First-principles data

Nb₇Sn (I4/mmm), +2.4% isotropic strain within the (110) plane by MACE-MPA-0 (machine-learned potential) => strain energy 14.13 meV/atom, average in-plane stress (tensile positive) 4.863 GPa
chalcopyrite CdGeAs₂ (I4̄2d), -3.6% biaxial (100) strain at constant perpendicular cell length by PBEsol => strain energy 29.84 meV/atom, average in-plane stress (tensile positive) -5.648 GPa
Sr₃BiO₆ (R3̄), +0.5% [0001] uniaxial strain by PBEsol => strain energy 0.060 meV/atom, uniaxial tensile stress (negative in compression) 0.440 GPa
fcc Fe, -0.5% [110] uniaxial strain by MACE-MPA-0 (machine-learned potential) => strain energy 0.127 meV/atom, uniaxial tensile stress (negative in compression) -0.819 GPa
6H-ZnS (P63mc), -1% biaxial strain in the (10-10) plane by vdW-DF => strain energy 1.218 meV/atom, average in-plane stress (tensile positive) -1.004 GPa
CdI2-type HfSe₂, -1.5% [0001] uniaxial strain by rev-vdW-DF2 => strain energy 0.820 meV/atom, uniaxial tensile stress (negative in compression) -0.662 GPa
Pb₂Cd₂SnS₅ (I4mm), +0.5% isotropic strain within the (110) plane by PET-OMAD-S (machine-learned potential) => strain energy 0.446 meV/atom, average in-plane stress (tensile positive) 0.633 GPa
Sc₂PdSi₂ (C2/m), +1.2% [001] uniaxial strain by r2SCAN => strain energy 1.255 meV/atom, uniaxial tensile stress (negative in compression) 1.954 GPa
CaRhO₆Br (P312), +2.4% isotropic strain within the (0001) plane by BLYP => strain energy 9.968 meV/atom, average in-plane stress (tensile positive) 5.003 GPa
Pb6SSeTe4 (Cm), -3% biaxial strain in the (100) plane, other dimensions held by GFN1-xTB (tight binding) => strain energy 40.37 meV/atom, average in-plane stress (tensile positive) -8.696 GPa
Mg3Hg2STe4 (R3m), +3% uniaxial strain along [1-100] by PBEsol => strain energy 3.429 meV/atom, uniaxial tensile stress (negative in compression) 1.196 GPa
Zr8C4O (P-4m2), +0.5% biaxial strain in the (001) plane by SevenNet-0 (machine-learned potential) => strain energy 0.757 meV/atom, average in-plane stress (tensile positive) 1.540 GPa